Within LAK on r²SCAN geometries, an O atom (neighbours In at 2.04 Å (which has 5 O), In at 2.10 Å (5 O), In at 2.15 Å (6 O); 3.01 Å from the defect) at an O vacancy holding one H (charge 0; as H on metal; the missing O was bonded to 1 In and 2 Zn; nearest metals Zn at 1.3 Å, Zn at 2.1 Å, In at 2.1 Å, Ga at 3.1 Å and Zn at 3.7 Å) in amorphous InGaZnO4 of low density (5.53 g/cm³) (remark: a learned potential made the glass; it may ionize in a larger cell; this form is never the stable one in HSE06) is found to have a s-orbital spin population in the atom's PAW sphere of 0.006 electrons and a spin-up minus spin-down p occupancy of the atom's PAW sphere of 0.074 electrons.